DFT results

Q: What does optB88-vdW//rev-vdW-DF2 give for AlH₂(N(CH₃)₂) on RuAl(100) terminated by aluminum (remark: the same calculation in rev-vdW-DF2 missed its lab check)?
A: The E_ad (negative = bound) is -2.72 eV and the E_form using solid Al and CH₄, NH₃ and H₂ gases as references is -0.57 eV.

Q: What does r²SCAN-D4/SMD//B3LYP-D4 with 12 explicit outer waters give for the aqueous complexation reaction [Cr(NH₃)₃(H₂O)₃]3+ + NH₃ = [Cr(NH₃)₄(H₂O)₂]3+ + H₂O (remark: the same calculation in ωB97M-V/SMD missed its lab check; the method's mean absolute error on like measurements is 1.9 log units)?
A: The log10 of the complex formation constant at 25 °C is 2.4.

Q: What does optB88-vdW//r²SCAN+rVV10 give for H2 adsorbed on a full inhibitor layer of ethanol (bound by EtOH + OH* → C2H5O* + H2O; 4.1 per nm²) on OH-terminated amorphous TiO₂ (4.1 OH nm⁻²) (lateral cell area: 1.46 nm²) (remark: r2SCAN+rVV10 missed its lab check on layers' densities and losses; one patch of a glass that a learned potential made)?
A: The non-dissociative adsorption energy (negative if bound) is -0.11 eV.

Task: estimate the HSE06 ΔSCF on r²SCAN geometries result for a vacancy of As next to a vacancy of Ga in CuAu-I ordered InGaAs2 (P-4m2) (In and Ga in alternate (001) planes (the real alloy is mostly random), charge 0, atom: In with 3 As at 2.58 to 2.59 Å, 3.1 Å from the defect) (remark: such values missed their lab check, which had only other elements; one k-point can split like atoms by about 0.3 eV).
Answer: In 3d binding energy shift with respect to the pristine bulk 0.72 eV